Formula & Space group & System & Theory & Remark & Result \\
\hline
trigonal Mg₂HfN₂ & P3̄m1 & - & r2SCAN+rVV10 & - & formation energy -1.28 eV per atom \\
orthorhombic SrV₂O₅ & Pmmn & - & r2SCAN+U & - & volume 13.3 Å³ per atom \\
pyrochlore Lu₂V₂O₇ & - & - & r2SCAN+U+rVV10 & - & formation energy -3.19 eV per atom \\
(1 0 4)-oriented tetragonal Cu₃Al surface & P4/nmm & - & r2SCAN & - & surface energy 1.45 J/m² \\
orthorhombic Y₃Co & Pnma & - & r2SCAN & - & volume 26.4 Å³ per atom \\
monoclinic Mn₅Ga₆ & C2/m & - & r2SCAN & - & bulk modulus 82 GPa \\
TaPd2Cu & Pmmn & - & r2SCAN & - & shear modulus 73 GPa; Young's modulus 197 GPa \\
Zr35Ti36MnAl36 & R-3m & - & PBEsol & - & formation energy -0.33 eV per atom \\
Ni2As & P-62m & (21-31) surface, no spin & r2SCAN & - & surface energy 1.02 J/m² \\
Hf4ZnN2 & R-3m & - & r2SCAN & - & formation energy -1.19 eV per atom \\
orthorhombic BiSnSe₂I & Pnma & - & r2SCAN+rVV10 & - & formation energy -0.46 eV per atom \\
trigonal Rh₃Cu₂Sb & P3̄m1 & - & r2SCAN+rVV10 & - & density 11.15 g/cm³; energy above competing phases 3 meV/atom; cohesive energy 4.97 eV/atom; states at Fermi level 0.65 per eV per atom \\
(2 1 1)-oriented cubic Nb₆RhAu surface & Pm3̄ & - & r2SCAN & - & work function 3.98 eV \\
monoclinic AgCdGaTe₃ & Cm & - & r2SCANh & - & magnetic moment 0.00 μB per atom \\
rhombohedral Y₃MoO₆ & R3̄ & - & r2SCAN+U & - & calculated band gap 3.35 eV \\
triclinic CsAs₂Te₄ & P1 & - & r2SCAN & - & volume 40.0 Å³ per atom \\
(1 1 0)-oriented full-Heusler Fe₂MnGe surface & - & - & r2SCAN & on (110), next to Fe and Mn & energy of NH3's fragments side by side in r2SCAN -1.60 eV \\
tetragonal Li₄EuIn & I4/mmm & - & r2SCAN & - & volume 27.6 Å³ per atom \\
monoclinic PbHo₂Te₄ & P2/m & - & r2SCAN & - & formation energy -1.31 eV per atom \\
(0 0 1)-oriented tetragonal MgHg₂Cd₂Te₅ surface & I4̄m2 & - & r2SCAN+rVV10 & - & surface energy 0.23 J/m² \\
TmRuZn & Pnma & (112) surface & r2SCAN & - & work function 3.75 eV \\
monoclinic ZnZrNb₂O₈ & P2 & - & HSE06 & - & calculated band gap 4.86 eV \\
monoclinic Ni₂GeSi & P2₁/m & C interstitial defect & r2SCAN & with the framework broken & binding energy of one added C atom -3.18 eV \\
trigonal Zr₆CN & P3̄1c & dilute-limit Mo incorporation & r2SCAN & - & heat of solution of Mo 0.92 eV; heat of solution of Mo at saturation 1.12 eV; change of volume by one atom of Mo -8.0 Å³ \\